DFT results

Formula  Symmetry  Theory  Result
CuC10O2N2H8S2  P-1  r2SCAN+rVV10  electron density-of-states effective mass 6.3 m0; effective conduction band density of states (300 K) 4e+20 cm⁻³; splitting between the lowest CB and the next like-spin CB 1.07 eV; separation between E_c↑ and E_c↓ 1.11 eV; hole effective mass m_h* 6.1 m0; hole density-of-states effective mass 3.7 m0
Na2LiAlF6  P21/c  hybrid DFT (HSE06)  computed E_g (direct) 9.93 eV; computed band gap in the presence of spin-orbit coupling 9.92 eV
Ag6GaAl5  C2/m  DFT (r2SCAN)  interband contribution to ε_2 at 0.5 eV 99; interband contribution to ε_2 at 0.75 eV 55; interband contribution to ε_2 at 1 eV 35; interband contribution to ε_2 at 1.25 eV 24; interband contribution to ε_2 at 1.5 eV 18; interband contribution to ε_2 at 2 eV 18
Ti3CoAl2C  Fd-3m  DFT (r2SCAN)  number of electrons in occupied 3d states per Ti atom 2.8; titanium 3d band centre (filled states only, Fermi level at zero) -1.86 eV; number of electrons in occupied 3d states per Co atom 8.0; cobalt 3d band centre (filled states only, Fermi level at zero) -1.64 eV; number of electrons in occupied 3p states per Al atom 2.5; aluminum 3p band centre (filled states only, Fermi level at zero) -2.95 eV
Pd(SeO3)2  P21/c  r2SCAN with spin–orbit coupling  spin splitting of the valence band 0.00 meV; linear spin-splitting coefficient for holes 0.00 eV Å; spin splitting of the conduction band 0.00 meV; spin-splitting coefficient α_CB 0.00 eV Å
BaTi8O16  C2/c  r2SCAN+U  E above hull 3 meV/atom; calculated density 4.20 g/cc
zirconium (Zr)  P63/mmc  DFT (r2SCAN)  plasma energy ħω_p 4.75 eV; rms band velocity at the Fermi level 3.89 ×10⁵ m/s; figure of merit ρ_0λ 8.92 ×10⁻¹⁶ Ω m²; ħω_p,min 4.02 eV; Drude plasma energy (maximum over directions) 5.08 eV; ρ × λ (best axis) 7.71 ×10⁻¹⁶ Ω m²
C18H10O4  P-1  r2SCAN+rVV10  heat of formation -0.18 eV atom⁻¹
InZrSe2  C2/m  r2SCAN+rVV10  DOS at the Fermi level 0.48 per eV per atom
KMnP  P4/nmm  hybrid DFT (HSE06)  computed E_g (direct) 2.13 eV
YInGa2  P4/mmm  DFT (r2SCAN)  nearest-neighbour In–Ga distance 3.07 Å; nearest-neighbour Y–Ga distance 3.07 Å
Sr3Pd3In  Cmcm  DFT (r2SCAN)  unscreened Drude plasma energy 2.82 eV; smallest principal Drude plasma energy ħω_p 1.94 eV; lowest bulk plasmon energy 6.92 eV; Q_LSP (−ε′/ε″) at 633 nm 0.51; total solar absorptance of an opaque surface 40 %; daylight transmittance of a 10 nm film 45 %
KNiRhS3  P21/m  DFT (r2SCAN)  electron density-of-states effective mass 9.2 m0; effective conduction band density of states (300 K) 6.9e+20 cm⁻³; splitting between the lowest CB and the next like-spin CB 0.33 eV; hole effective mass m_h* 1.8 m0; hole density-of-states effective mass 3.4 m0; effective valence band density of states (300 K) 1.5e+20 cm⁻³
Y6Sn2BiTe3  C2/m  r2SCAN+rVV10  Te 5p partial density of states at the Fermi level per eV per Te atom 0.043
Na3Ho3TeS8  R-3m  r2SCAN shifted to the HSE06 gap  long-wavelength refractive index 2.52; ion-clamped dielectric constant 6.37; n(589 nm) 2.81; long-wavelength Δn 0.264; Δn(589 nm) 0.434; direct absorption onset at α = 1 μm⁻¹ 2.66 eV
Li8Ta2O9  P-1  DFT (r2SCAN)  E above hull 0.0 meV/atom; cohesion energy 5.46 eV atom⁻¹; calculated density 5.18 g/cc; E_form (SOC) -2.615 eV atom⁻¹